Simulation summary

Formula; Case; Theory; Remark; Result
the gas-phase abstraction Pt(MeCp)(CH3)3 + H → Pt(MeCp)(CH2)(CH3)2 + H2; -; r²SCAN-D4//ωB97X-D3(BJ); the same calculation in ωB97M-V missed its lab check on transition metals' reaction enthalpies; reaction enthalpy at 298 K -34.0 kJ/mol
gas-phase oxidative addition of SiH4 to Ni(CO)3 to form NiH(SiH3)(CO)3; -; ωB97M-V//ωB97X-D3(BJ); "this method missed its lab check on transition metals' reaction enthalpies; a species has a lower, rearranged form"; "reaction enthalpy at 298 K 26.1 kJ/mol; Gibbs energy of reaction at 100 °C and 1 bar 80.0 kJ/mol; Gibbs energy of reaction at 200 °C and 1 bar 94.7 kJ/mol; Gibbs energy of reaction at 300 °C and 1 bar 109.3 kJ/mol; Gibbs energy of reaction at 400 °C and 1 bar 123.6 kJ/mol"
gas-phase ligand exchange Cu(Me-amd) + SiH2Cl2 → CuCl + SiH2ClN(C(CH3)(NCH3))(CH3); Me-amd: N,N'-dimethylacetamidinate; CCSD(T)//ωB97X-D3(BJ); not checked against measurements; reaction enthalpy at 298 K -46.7 kJ/mol
gas-phase reaction Rh(acac)(cod) → Rh(acac) + cod; acac: acetylacetonate, cod: 1,5-cyclooctadiene; CCSD(T)//PBE0-D3(BJ); "not checked against measurements; a ground state's spin is unsure"; reaction enthalpy at 298 K 398.3 kJ/mol
gas-phase ligand-exchange reaction Pt(CH3)2(CO)2 + Zn(C2H5)2 → Pt(C2H5)(CH3)(CO)2 + Zn(C2H5)(CH3); -; CCSD(T)//ωB97X-D3(BJ); not checked against measurements; reaction enthalpy at 298 K -11.9 kJ/mol
gas-phase reaction Al(dmap)(CH3)2 → Al(CH3)2 + dmap; dmap: 1-dimethylamino-2-propoxide; rev-vdW-DF2//PBE0-D3(BJ); not checked against measurements; reaction enthalpy at 298 K 503.6 kJ/mol
the gas-phase abstraction Rh(C2H4)2(acac) + CH3 → Rh(CH3C(O)CHC(CH2)O)(C2H4)2 + CH4; acac: acetylacetonate; r²SCAN-D4//ωB97X-D3(BJ); the same calculation in ωB97M-V missed its lab check on transition metals' reaction enthalpies; reaction enthalpy at 298 K -48.5 kJ/mol
gas-phase reaction cyclo[C(CH2CH3)CH2CH2CHCHCH] → cyclo[C(CHCH3)CH2CHCHCHCH] + H2; -; rev-vdW-DF2//PBE0-D3(BJ); not checked against measurements; reaction enthalpy at 298 K 84.5 kJ/mol
gas-phase reaction Al(CH3CH(CH2)CH3)2(acac) → Al(CH3CH(CH2)CH3)(acac)(CH3) + CH3CHCH2; acac: acetylacetonate; RPBE//PBE0-D3(BJ); not checked against measurements; reaction enthalpy at 298 K 32.8 kJ/mol
gas-phase reaction MgMe2 + H2O → MgMe(OH) + CH4; -; CCSD(T)//PBE0-D3(BJ); not checked against measurements; reaction enthalpy at 298 K -140.6 kJ/mol
gas-phase protolysis Ru(CH3)Cp(CO)2 + CH3OH → Ru(CH3O)Cp(CO)2 + CH4; -; ωB97M-V//ωB97X-D3(BJ); this method missed its lab check on transition metals' reaction enthalpies; "reaction enthalpy at 298 K 5.7 kJ/mol; Gibbs energy of reaction at 100 °C and 1 bar 16.3 kJ/mol; Gibbs energy of reaction at 200 °C and 1 bar 19.5 kJ/mol; Gibbs energy of reaction at 300 °C and 1 bar 22.8 kJ/mol; Gibbs energy of reaction at 400 °C and 1 bar 26.2 kJ/mol"
gas-phase ligand-exchange reaction MoOCl3 + AlH(CH3)2 → MoH(O)Cl2 + Al(CH3)2Cl; -; ωB97M-V//ωB97X-D3(BJ); not checked against measurements; "reaction enthalpy at 298 K -91.6 kJ/mol; Gibbs energy of reaction at 100 °C and 1 bar -91.4 kJ/mol; Gibbs energy of reaction at 200 °C and 1 bar -91.8 kJ/mol; Gibbs energy of reaction at 300 °C and 1 bar -92.2 kJ/mol; Gibbs energy of reaction at 400 °C and 1 bar -92.6 kJ/mol"
gas-phase reaction SnH3Me → SnH2 + CH4; -; r²SCAN-D4//PBE0-D3(BJ); not checked against measurements; reaction enthalpy at 298 K 60.2 kJ/mol
gas-phase reaction CH2CCH2 → CH2CCH + H; -; RPBE//PBE0-D3(BJ); -; reaction enthalpy at 298 K 361.1 kJ/mol
SnCl4 + HCOOH → Sn(HCOO)Cl3 + HCl (gas-phase protonolysis); -; PBE0-D3(BJ)//ωB97X-D3(BJ); -; reaction enthalpy at 298 K 36.8 kJ/mol
gas-phase reaction Nb(NMe2)5 + NH3 → Nb(NH2)(NMe2)4 + HNMe2; -; r²SCAN-D4//PBE0-D3(BJ); not checked against measurements; reaction enthalpy at 298 K -0.5 kJ/mol
gas-phase reaction CH3CH2C(O)CHCHCCH → CHCCHCHCO + C2H5; -; PBE0-D3(BJ); -; "reaction enthalpy at 298 K 298.3 kJ/mol; reaction entropy at 298 K and 1 bar 202 J/(mol K)"
gas-phase reaction Ga(iPr)3 + H2O → Ga(iPr)2(OH) + C3H8; -; r²SCAN-D4//PBE0-D3(BJ); not checked against measurements; reaction enthalpy at 298 K -102.8 kJ/mol
gas-phase reaction GeMe3(NEtMe) → GeMe3(NHMe) + C2H4; -; CCSD(T)//PBE0-D3(BJ); not checked against measurements; reaction enthalpy at 298 K 74.5 kJ/mol
WBr5 + SiH3 → WBr4 + SiH3Br (abstraction, gas phase); -; PBE0-D3(BJ)//ωB97X-D3(BJ); "the same calculation in ωB97M-V missed its lab check on transition metals' reaction enthalpies; strong spin-orbit coupling is left out"; reaction enthalpy at 298 K -195.9 kJ/mol
the gas-phase reaction SnH3(nPr) → SnH2 + C3H8; -; r²SCAN-D4//PBE0-D3(BJ); not checked against measurements; reaction enthalpy at 298 K 59.5 kJ/mol
the gas-phase reaction CHCCHCHCHO → CHCHCCH + HCO; -; optB88-vdW//PBE0-D3(BJ); not checked against measurements; reaction enthalpy at 298 K 405.2 kJ/mol
gas-phase protolysis Ir(acac)(CO)2 + HI → IrI(CO)2 + Hacac; Hacac: acetylacetone (enol), acac: acetylacetonate; PBE0-D3(BJ)//ωB97X-D3(BJ); the same calculation in ωB97M-V missed its lab check on transition metals' reaction enthalpies; reaction enthalpy at 298 K 52.9 kJ/mol
gas-phase reaction WCl5 + SiH(NH2)3 → WHCl4 + SiCl(NH2)3; "second reactant: a molecular model of a hydride on nitride; surface modeled: silicon nitride"; r²SCAN-D4//ωB97X-D3(BJ); "not checked against measurements; strong spin-orbit coupling is left out"; reaction enthalpy at 298 K -25.5 kJ/mol